crystal	space group	system	functional	remark	result
Hf2N2O	C2/m, No. 12	(100)-oriented surface, 17.7 Å film	HSEsol	-	electron affinity 2.6 eV
Ir3Ga2Al	P4/mmm, No. 123	(110)-oriented surface, 8.5 Å film	HSEsol	-	calculated band gap 0.0 eV
Sr4RuFeO8	Cmmm, No. 65	H_i^{×}, 28-atom cell, from the pure elements	PBEsol	doubtful: the cell isn't fully relaxed	formation energy -0.2 eV
Sc6MnAs2	-	(10-10) film, about 12 Å thick (on the ordered crystal's own axes), with Hf for the outermost Sc	r²SCAN	-	work function 3.6 eV
HfCuZn	P-6m2	(11-20) surface, 12.8 Å film	r²SCAN	-	work function 4.5 eV
half-Heusler TiRhSb	-	(110)-oriented surface, 10.7 Å film	PBEsol	-	ionization energy 4.3 eV
CdSiSb2	I-42d	(110) surface, 6.7 Å film	WC	doubtful: the gap is so narrow that the bands may be crossed or inverted	calculated smallest direct gap 0.143 eV
wurtz-stannite Cu2CdSiS4	-	Ta_Cu, 1 in 8	PBEsol	-	substitution energy 3.6 eV